DFT (r2SCAN) run on antimony at the Σ13 (510)[001] symmetric tilt boundary of body-centered cubic Mo, one solute atom per 0.76 nm² (remark: this method missed its lab check) finished: solute segregation energy to the lowest-energy site from a substitutional site in bulk Mo (negative if bound) = -1.10 eV